First-principles data

Calculations on CaAgBi [P63mc] with r2SCAN+rVV10 yield a dω/dP of the highest-frequency phonon of 5.2 cm-1/GPa, a mode Grüneisen parameter γ of the highest optical phonon of 1.29, a lowest mode Grüneisen constant from 50 cm-1 upwards of 1.29 and a modulus of volume elasticity of 52 GPa.
With DFT (r2SCAN), we obtain for CuGeSiP3 [Cm] a dω/dP of the highest-frequency phonon of 6.2 cm-1/GPa, a mode Grüneisen parameter γ of the highest optical phonon of 1.21, a lowest mode Grüneisen constant from 50 cm-1 upwards of -1.6 and a modulus of volume elasticity of 98 GPa.